DFT results

| crystal | symmetry | functional | heat of formation [eV/atom] |
|---|---|---|---|
| MoI$_2$F$_6$ | Cmmm | optB86b-vdW | -2.0 |